{"compound": "Sr4IrPt3Si4", "space_group": "I-42m", "method": "DFT (r2SCAN)", "remark": "doubtful", "energy of mixing from SrIrSi and SrPtSi in the P4/nmm structure [meV/atom]": -2.764}
{"compound": "MgHf2Ir3", "space_group": "P4/mmm", "system": "(101) surface, 6.0 Å film", "method": "HSEsol", "density of states within about 0.2 eV of the Fermi level [states/eV per atom]": 0.479}
{"compound": "SrCaSb", "space_group": "I4/mmm", "method": "DFT-PBEsol", "energy of formation [eV/atom]": -1.0}
{"compound": "CaTaN2", "space_group": "R-3m", "system": "(10-10) face, 5.4 Å thick", "method": "hybrid DFT (HSE06)", "theoretical band gap [eV]": 0.0}
{"compound": "SrScCuTe3", "space_group": "Cmcm", "system": "(110) face, 4.0 Å thick", "method": "WC", "ionization energy [eV]": 4.6}
{"compound": "TaWMo6", "space_group": "P4/mmm", "system": "neutral Ta-on-Mo antisite (site 3 of 3), supercell of 32 atoms", "method": "r2SCAN-L", "density of states within about 0.4 eV of the Fermi level [states/eV per atom]": 0.489}
{"compound": "YPd2Sb", "system": "thin (11-20)-oriented layer, ≈11-Å-thick layer with the outermost Pd substituted by Ni, indices in the ordered crystal's lattice basis", "method": "hybrid DFT (HSE06)", "work function [eV]": 3.9}
{"compound": "NbW2SnS8", "space_group": "P3m1", "system": "neutral W vacancy (site 2 of 2), supercell of 36 atoms", "method": "DFT (r2SCAN)", "density of states within about 0.4 eV of the Fermi level [states/eV per atom]": 0.248}
{"compound": "CaCu2As2", "space_group": "Cmme", "system": "substitutional Zn on the Cu site (5-fold site), 1 out of 12", "method": "hybrid DFT (HSE06)", "density of states within about 0.4 eV of the Fermi level [states/eV per atom]": 0.201}
{"compound": "Fe2Co2SiGe", "space_group": "Pmn21", "method": "optB86b-vdW", "density of states within about 0.4 eV of the Fermi level [states/eV per atom]": 1.029, "spin polarisation near the Fermi level [%]": -45.95, "largest spin moment on one atom [μB]": 2.194}
{"compound": "MgTiAuAg", "space_group": "F-43m", "method": "MACE-MPA-0 (machine-learned potential)", "shear modulus (Hill average) [GPa]": 37.61, "Young's modulus (Hill average) [GPa]": 99.68, "elastic constant C11 [GPa]": 115.8, "elastic constant C12 [GPa]": 84.73, "elastic constant C44 [GPa]": 66.95, "Poisson's ratio (Hill average)": 0.325}
{"compound": "Mg2In5Bi", "space_group": "Pbam", "method": "HSEsol", "density of states within about 0.4 eV of the Fermi level [states/eV per atom]": 0.391}
{"compound": "Li3Ag6Au2", "space_group": "C2/m", "method": "DFT (r2SCAN)", "theoretical band gap [eV]": 0.0}
{"compound": "VW4CN4", "space_group": "P3m1", "system": "neutral N-on-C antisite, 40-atom supercell, elemental reference states", "method": "PET-MAD-S 1.6 (machine-learned potential)", "defect formation energy [eV]": 0.2}
{"compound": "Hf3ZrBi2As2", "space_group": "P3m1", "method": "PET-OMat-S (machine-learned potential)", "elastic constant C44 [GPa]": 82.88, "Poisson's ratio (Hill average)": 0.294, "longitudinal speed of sound in a polycrystal [km/s]": 3.953, "transverse speed of sound in a polycrystal [km/s]": 2.136, "elastic Debye temperature [K]": 249.7}
{"compound": "BaCu2O3", "space_group": "P2/m", "method": "OFR2", "theoretical band gap [eV]": 0.0}